We ran r²SCAN on Ca on Al's site next to a vacancy of Al in θ-Al2O3 (space group C2/m) (in the lowest form on its migration path) (remark: depends on the cell's size; a rival form or path lies close; an unsure charge correction; not checked against measurements) and found that its relaxation volume of the defect with charge -4, electron chemical potential at the VBM is 12.6 Å3 and its ΔV_rel (q = -4, E_F = E_C) is -16.2 Å3.